orthorhombic Y$_{3}$GeTe$_{2}$ (space group #71), (100) face, slab thickness = 8.4 Å by HSE06 → theoretical band gap 0.00 eV
HfTa2Mn3 (space group P4/mmm), (110) surface, 8.6 Å film by r2SCAN+rVV10 → work function φ 4.70 eV
tetragonal TiFe$_{4}$Si$_{3}$ (space group #123), As on the Si site (As$_\text{Si}$) (site 1 of 3), 1-in-12 replacement by r2SCAN+rVV10 → substitution energy E$_{sub}$ 2.31 eV
BaRuV2O8 (space group P-3m1), (10-10) surface, 4.8 Å film by PBEsol → net magnetic moment μ 0.17 Bohr magnetons per atom